DFT results

Q: What does PBEsol give for trigonal rubidium magnesium rhodium chloride (RbMgRhCl6) [No. 149]?
A: The lowest ω_opt(Γ) (< 0 if imaginary) is 55.94 1/cm, the mean electronic dielectric constant ε∞ is 3.167, the n_avg (long-wavelength limit, mean over directions) is 1.780 and the birefringence (ne − no) is -0.205.

Task: estimate the GAM result for tetragonal LaPd5Sn2 intermetallic [No. 139].
Answer: cell volume per atom 19.3 Å3/atom

Task: estimate the r2SCAN result for monoclinic La3YSc2Se3S3 [No. 8] (on the lattice of La3YLu2Se3S3).
Answer: mean NN distance 2.765 Å and average distance from the Sc site to its 6 nearest neighbors 2.748 Å

Q: What does PBEsol give for tetragonal TiCuAl2 intermetallic [No. 123]?
A: The elastic-constant Debye temperature TD is 556.5 K.

Q: What does r2SCAN give for rhombohedral Ba2CuO2I [No. 166]?
A: The E_form is -2.21 eV/atom.

Q: What does r2SCAN give for hexagonal Ti2Nb3CN4 [No. 187]?
A: The cell volume per atom is 10.6 Å3/atom.

Q: What does HSE06 give for Hf2TaC3 [I4/mmm]?
A: The E_form is -0.98 eV/atom.

Q: What does PET-OMat-S (machine-learned potential) give for rhombohedral GaAl2BP4 [No. 160] (+1.2% biaxial strain in the (0001) plane)?
A: The cell volume per atom is 18.9 Å3/atom.